Compound & Space group & System & Method & Remark & Result \\
\hline
ScSbSeSTe & - & sheet & DFT (PBE) & doubtful & ionization potential 6.09 eV \\
AlCoW & P3_112, trigonal & - & DFT (PBEsol) & - & volume 13.3 Å³ per atom \\